DFT results

When the Al1 As1 Zr4 (101) surface (space group P4/mcc) (6.3 Å film) is calculated with HSE06, the electronic DOS in a window of about ±0.2 eV centered on the Fermi energy is 0.609 states/eV per atom.
We ran PBEsol on ZrTiN (space group C2/m) and found that its electronic DOS in a window of about ±0.2 eV centered on the Fermi energy is 0.760 states/eV per atom, its G_VRH is 70.94 GPa, its VRH Young's modulus is 186.6 GPa, its polycrystalline Poisson's ratio ν (Hill average) is 0.316, its longitudinal sound velocity vl (polycrystalline) is 6.601 km/s and its shear sound speed (polycrystalline) is 3.427 km/s.
When the Mo3 Sb2 V3 (101̄0) surface (space group R32) (6.1 Å film) is calculated with r2SCAN, the electronic DOS in a window of about ±0.2 eV centered on the Fermi energy is 0.793 states/eV per atom.
We ran PBEsol on Ta3Ru4Al (space group R-3m) and found that its electronic DOS in a window of about ±0.2 eV centered on the Fermi energy is 0.785 states/eV per atom, its G_VRH is 56.81 GPa, its VRH Young's modulus is 159.1 GPa, its elastic stiffness coefficient c11 is 395.9 GPa, its elastic stiffness coefficient c12 is 212.9 GPa and its elastic stiffness coefficient c13 is 192.6 GPa.
When the (001) surface of Nb2Co7 (space group C2/m) (17.5 Å film) is calculated with r2SCAN (remark: doubtful), the electronic DOS in a window of about ±0.2 eV centered on the Fermi energy is 0.986 states/eV per atom, the electron spin polarization in an energy window around EF is -42.72 % and the highest spin magnetic moment among all atomic sites is 1.804 μB.
We ran HISS on a slab cut parallel to the (001) plane of Pd1 Rh4 (about 14 Å thick ({110} on the underlying cubic axes), with Pt for the outermost Rh) and found that its electronic DOS in a window of about ±0.2 eV centered on the Fermi energy is 0.865 states/eV per atom.
When the (10-10) surface of Ni3Sn (space group P63/mmc) (9.1 Å film) is calculated with HSE06, the electronic DOS in a window of about ±0.2 eV centered on the Fermi energy is 0.468 states/eV per atom.
When the Te4 Ti5 (101) surface (space group I4/m) (6.9 Å film) is calculated with vdW-DF3-opt1, the electronic DOS in a window of about ±0.2 eV centered on the Fermi energy is 1.103 states/eV per atom.
We ran r2SCAN+SOC on the La2 Sn2 Sr1 (100) surface (space group P4/mbm) (9.0 Å film) and found that its electronic DOS in a window of about ±0.2 eV centered on the Fermi energy is 0.904 states/eV per atom.
When a slab cut parallel to the (311) plane of silver (Ag) (about 10 Å thick) is calculated with HSE06, the electronic DOS in a window of about ±0.2 eV centered on the Fermi energy is 0.231 states/eV per atom.
When the Ni2 P1 Si1 Y1 (100) surface (space group I4mm) (7.7 Å film) is calculated with r2SCAN, the electronic DOS in a window of about ±0.2 eV centered on the Fermi energy is 0.611 states/eV per atom.
When the Cu1 Hf2 Si4 (001) surface (space group Cmcm) (3.6 Å film) is calculated with HISS, the electronic DOS in a window of about ±0.2 eV centered on the Fermi energy is 0.467 states/eV per atom.
When a sheet of TaWO4 (space group Cm) (1 layer) is calculated with HSE06+D3(BJ), the electronic DOS in a window of about ±0.2 eV centered on the Fermi energy is 0.136 states/eV per atom.
When the Au1 Nb1 (100) surface (space group Cmme) (5.4 Å film) is calculated with r2SCAN, the electronic DOS in a window of about ±0.2 eV centered on the Fermi energy is 0.714 states/eV per atom.
When Bi1 C2 Y4 Zn1 (space group P6̄m2) is calculated with HSE06, the electronic DOS in a window of about ±0.2 eV centered on the Fermi energy is 0.636 states/eV per atom.
When the Fe3 Ni2 Pt4 (100) surface (space group C2/m) (7.8 Å film) is calculated with HSE06, the electronic DOS in a window of about ±0.2 eV centered on the Fermi energy is 0.276 states/eV per atom and the highest spin magnetic moment among all atomic sites is 3.540 μB.
We ran r2SCAN on the Ba1 Mo3 Te3 (0001) surface (space group P6₃/m) (11.4 Å film) and found that its electronic DOS in a window of about ±0.2 eV centered on the Fermi energy is 0.485 states/eV per atom.
When the (111) surface of Mn (space group Pm-3n) (6.6 Å film) is calculated with PBEsol (remark: doubtful), the electronic DOS in a window of about ±0.2 eV centered on the Fermi energy is 1.105 states/eV per atom, the electron spin polarization in an energy window around EF is 1.89 % and the highest spin magnetic moment among all atomic sites is 3.421 μB.
We ran r2SCAN on the Mg3 Zn2 (100) surface (space group Immm) (8.8 Å film) (remark: doubtful) and found that its electronic DOS in a window of about ±0.2 eV centered on the Fermi energy is 0.448 states/eV per atom.
We ran r2SCAN on Fe4 Ni1 Pt4 (space group I4/mmm) and found that its electronic DOS in a window of about ±0.2 eV centered on the Fermi energy is 0.838 states/eV per atom, its electron spin polarization in an energy window around EF is -65.46 % and its highest spin magnetic moment among all atomic sites is 3.129 μB.
When the Mo3 V3 W2 (100) surface (space group Immm) (7.7 Å film) is calculated with AM05, the electronic DOS in a window of about ±0.2 eV centered on the Fermi energy is 0.918 states/eV per atom.
When the In1 Zn1 Zr2 (110) surface (space group Pmmm) (9.9 Å film) is calculated with LDA, the electronic DOS in a window of about ±0.2 eV centered on the Fermi energy is 1.013 states/eV per atom.
We ran PBEsol on a (001) film of CoNi2Al2 (about 7 Å thick (on the ordered crystal's own axes), with Cu for the outermost Ni) and found that its electronic DOS in a window of about ±0.2 eV centered on the Fermi energy is 0.414 states/eV per atom, its electron spin polarization in an energy window around EF is 31.72 % and its highest spin magnetic moment among all atomic sites is 0.308 μB.
We ran r2SCAN on a slab cut parallel to the (110) plane of C1 La5 S4 (about 13 Å thick ({210} on the underlying cubic axes), with Gd for the outermost La) and found that its electronic DOS in a window of about ±0.2 eV centered on the Fermi energy is 0.432 states/eV per atom, its electron spin polarization in an energy window around EF is 8.75 % and its highest spin magnetic moment among all atomic sites is 6.904 μB.
When the Au2 Bi1 Cu2 Sn1 (100) surface (space group I4mm) (8.4 Å film) is calculated with HSE06 (remark: doubtful), the electronic DOS in a window of about ±0.2 eV centered on the Fermi energy is 0.310 states/eV per atom.
We ran HSE06 on the Au2 Pd3 Pt1 (101) surface (space group P4/mmm) (13.6 Å film) and found that its electronic DOS in a window of about ±0.2 eV centered on the Fermi energy is 0.724 states/eV per atom.
We ran HSE06 on the Hf2 N1 Zr1 (100) surface (space group Pnna) (11.1 Å film) and found that its electronic DOS in a window of about ±0.2 eV centered on the Fermi energy is 0.620 states/eV per atom.
We ran HSE06 on the Bi2 Ni1 (110) surface (space group Pa3̄) (9.2 Å film) and found that its electronic DOS in a window of about ±0.2 eV centered on the Fermi energy is 0.397 states/eV per atom.
We ran HSE06 on the Mg1 Pd1 Sr1 (100) surface (space group Pnma) (15.0 Å film) (remark: doubtful) and found that its electronic DOS in a window of about ±0.2 eV centered on the Fermi energy is 0.436 states/eV per atom.
When Sc3 Te4 (space group C2/m) is calculated with HSE06, the electronic DOS in a window of about ±0.2 eV centered on the Fermi energy is 0.389 states/eV per atom.
We ran r2SCAN on the Hf5 In1 Ru4 (101) surface (space group P4/mmm) (9.4 Å film) and found that its electronic DOS in a window of about ±0.2 eV centered on the Fermi energy is 0.649 states/eV per atom.
We ran HSE06 on the Ru1 Ta6 W5 (001) surface (space group Immm) (20.3 Å film) (remark: doubtful) and found that its electronic DOS in a window of about ±0.2 eV centered on the Fermi energy is 0.514 states/eV per atom.